First-principles data

formula & system & theory & remark & result \\
\hline
gas-phase reaction GeH3(OEt) → GeH3 + OEt & - & ωB97M(2)//PBE0-D3(BJ) & not checked against measurements & BDE_298 368.6 kJ/mol \\
the gas-phase reaction AlMe2(NiPr2) → AlMe2 + NiPr2 & - & CCSD(T)//PBE0-D3(BJ) & not checked against measurements & BDE_298 392.7 kJ/mol \\
gas-phase reaction TaF → Ta + F & - & CCSD(T)//PBE0-D3(BJ) & spin-orbit coupling is treated only roughly; the program warned about an electronic state & BDE_298 550.9 kJ/mol \\
gas-phase reaction AlH2(OH) → AlH2 + OH & - & r2SCAN-D4//PBE0-D3(BJ) & not checked against measurements & BDE_298 523.3 kJ/mol \\
gas-phase reaction GaF2(OH) → GaF2 + OH & - & ωB97M(2)//PBE0-D3(BJ) & not checked against measurements & BDE_298 416.7 kJ/mol \\
gas-phase reaction Cd(NMe2) → Cd + NMe2 & - & ωB97M-V//PBE0-D3(BJ) & not checked against measurements & BDE_298 7.4 kJ/mol; ΔG_rxn at 298 K and 1 bar -23 kJ/mol; ΔG_rxn at 500 K and 1 bar -44 kJ/mol; ΔG_rxn at 700 K and 1 bar -65 kJ/mol \\
the gas-phase reaction SiHMe(OEt)2 → SiMe(OEt)2 + H & - & ωB97M(2)//PBE0-D3(BJ) & - & BDE_298 401.8 kJ/mol \\
gas-phase reaction B(NMe2)(OiPr)2 → B(NMe2)(OiPr) + OiPr & - & ωB97M(2)//PBE0-D3(BJ) & not checked against measurements & BDE_298 538.5 kJ/mol \\
gas-phase reaction ScCl2(SMe) → ScCl2 + SMe & - & ωB97M(2)//PBE0-D3(BJ) & not checked against measurements & BDE_298 352.4 kJ/mol \\
gas-phase reaction P(OiPr)3 → P(OiPr)2 + OiPr & - & CCSD(T)//PBE0-D3(BJ) & not checked against measurements & BDE_298 399.7 kJ/mol \\
gas-phase reaction Zn(SiMe3)2 → Zn(SiMe3) + SiMe3 & - & PBE0-D3(BJ) & - & BDE_298 247.2 kJ/mol; ΔS(298 K, 1 bar) for the reaction 176 J/(mol K) \\
gas-phase reaction TaCl5(AsH3) → TaCl5 + AsH3 & - & r2SCAN-D4//PBE0-D3(BJ) & not checked against measurements & BDE_298 39.3 kJ/mol \\
the gas-phase reaction InBr3(NH3) → InBr3 + NH3 & - & ωB97M(2)//PBE0-D3(BJ) & this method missed its lab check & BDE_298 114.0 kJ/mol \\
gas-phase reaction W(NtBu)2H2 → W(NtBu)2H + H & - & r2SCAN-D4//PBE0-D3(BJ) & not checked against measurements & BDE_298 334.4 kJ/mol \\
gas-phase reaction HfCl3(Me-amd) → HfCl2(Me-amd) + Cl & Me-amd: N,N'-dimethylacetamidinato & PBE0-D3(BJ) & not checked against measurements & BDE_298 496.0 kJ/mol; ΔS(298 K, 1 bar) for the reaction 123 J/(mol K) \\
gas-phase reaction ScBr3 → ScBr2 + Br & - & r2SCAN-D4//PBE0-D3(BJ) & not checked against measurements & BDE_298 435.8 kJ/mol \\
gas-phase reaction Mo(CO)5(OH2) → Mo(CO)5 + H2O & - & r2SCAN-D4//PBE0-D3(BJ) & this method missed its lab check & BDE_298 78.9 kJ/mol \\
gas-phase reaction W(CO)5(OH2) → W(CO)4(OH2) + CO & - & PBE0-D3(BJ) & this method missed its lab check & BDE_298 171.1 kJ/mol; ΔS(298 K, 1 bar) for the reaction 143 J/(mol K) \\
gas-phase reaction GeMe3(OH) → GeMe2(OH) + Me & - & PBE0-D3(BJ) & - & BDE_298 325.0 kJ/mol; ΔS(298 K, 1 bar) for the reaction 163 J/(mol K) \\
the gas-phase reaction Al(NMe2)3 → Al(NMe2)2 + NMe2 & - & ωB97M(2)//PBE0-D3(BJ) & not checked against measurements & BDE_298 390.4 kJ/mol \\
gas-phase reaction SiCl3(SH) → SiCl3 + SH & - & PBE0-D3(BJ) & not checked against measurements & BDE_298 363.6 kJ/mol; ΔS(298 K, 1 bar) for the reaction 150 J/(mol K) \\
the gas-phase reaction PCl2(hmds) → PCl2 + hmds & hmds: bis(trimethylsilyl)amido & r2SCAN-D4//PBE0-D3(BJ) & not checked against measurements & BDE_298 326.9 kJ/mol \\
gas-phase reaction Hf(vinyl)(NMe2)3 → Hf(NMe2)3 + vinyl & - & PBE0-D3(BJ) & not checked against measurements & BDE_298 359.5 kJ/mol; ΔS(298 K, 1 bar) for the reaction 169 J/(mol K) \\
gas-phase reaction InCl2(NiPr2) → InCl2 + NiPr2 & - & ωB97M-V//PBE0-D3(BJ) & not checked against measurements & BDE_298 237.7 kJ/mol; ΔG_rxn at 298 K and 1 bar 182 kJ/mol; ΔG_rxn at 500 K and 1 bar 141 kJ/mol; ΔG_rxn at 700 K and 1 bar 101 kJ/mol \\